According to DFT-r2SCAN, the (11-20) surface plane of Al5P2As2Sb (R3m) (6.0 Å thick film) has an E_vac − E_CBM of 4.97 eV.
At the r2SCAN+D3(BJ)-ATM level, the (010) surface of KNaTl2O2 (Cm) (3.5 Å film) shows an E_vac − E_CBM of 1.32 eV.
According to DFT-r2SCAN, a freestanding sheet of TiP2O6F2 (P-3) (2-layer) has an E_vac − E_CBM of 5.13 eV.
According to r2SCAN+rVV10+SOC, the (010) surface plane of Ca2GeS4 (Fddd) (12.1 Å thick film) has an E_vac − E_CBM of 3.75 eV.
At the HISS level, a (100)-oriented slab of GaInN2 (approximately 8 Å in thickness, {11-20}-oriented in the parent hexagonal frame, yttrium in place of the outermost indium) shows an E_vac − E_CBM of 2.11 eV.
At the HISS level, the (100) surface of KNa2CrO4 (I-42m) (5.7 Å film) shows an E_vac − E_CBM of 2.61 eV.
At the DFT-r2SCAN level, the (110) surface plane of Cu2Ac2O5 (C2/m) (7.8 Å thick film) shows an E_vac − E_CBM of 2.58 eV.
According to DFT-HSE06, the (11-20) surface plane of CoCuS2 (R-3m) (11.6 Å thick film) has an E_vac − E_CBM of 4.84 eV.
At the DFT-HSE06 level, the (100) surface plane of t-Na3SbS4 (10.6 Å thick film) shows an E_vac − E_CBM of 3.60 eV.
At the DFT-PBEsol level, the (100) surface plane of Zn3SSeTe (Imm2) (8.1 Å thick film) shows an E_vac − E_CBM of 3.74 eV.
According to DFT (LDA), the (001) surface plane of AlGa2InO6 (C2/c) (10.4 Å thick film) has an E_vac − E_CBM of 5.49 eV.
According to r2SCAN+D3(BJ), the (0001) surface plane of LuLaO3 (R-3) (10.2 Å thick film) has an E_vac − E_CBM of 0.55 eV.
At the DFT-r2SCAN level, the (010) surface of SrScCuTe3 (P21/m) (8.4 Å film) shows an E_vac − E_CBM of 3.42 eV.
At the DFT-r2SCAN level, the (001) surface plane of Sn2HfGeO8 (Immm) (10.0 Å thick film) shows an E_vac − E_CBM of 5.72 eV.
According to r2SCAN+D4, the (100) surface plane of Zn3Cd2SSe4 (C2) (4.6 Å thick film) has an E_vac − E_CBM of 4.39 eV.
According to DFT-PBEsol, the (001) surface plane of SrSeO4 (P21/c) (6.9 Å thick film) has an E_vac − E_CBM of 3.79 eV.
At the DFT-HSE06 level, a freestanding sheet of SnGeO3 (P21/c) (2-layer) shows an E_vac − E_CBM of 3.32 eV.
At the r2SCAN+SOC level, the (100) surface of Sr2Sb2Te (I4/mmm) (8.6 Å film) shows an E_vac − E_CBM of 3.78 eV.
According to DFT-r2SCAN, a freestanding sheet of AlGaS3 (Cmc21) (2-layer) has an E_vac − E_CBM of 3.69 eV.
According to r2SCAN+rVV10, the (0001) surface plane of MnNaCl3 (R-3) (12.3 Å thick film) has an E_vac − E_CBM of 3.74 eV.
According to HSE12, a freestanding sheet of Si2Te2I (P-1) (4-layer) has an E_vac − E_CBM of 3.14 eV.
According to DFT-PBEsol, the (010) surface of Ga2AlP2Sb (Cm) (4.0 Å film) has an E_vac − E_CBM of 3.79 eV.
According to DFT (LDA), the (10-10) surface plane of SnSc2MgO6 (P-3m1) (11.6 Å thick film) has an E_vac − E_CBM of 4.20 eV.
At the MS0 level, the (100) surface plane of NiCs2H4 (I4/mmm) (15.2 Å thick film) shows an E_vac − E_CBM of 1.56 eV.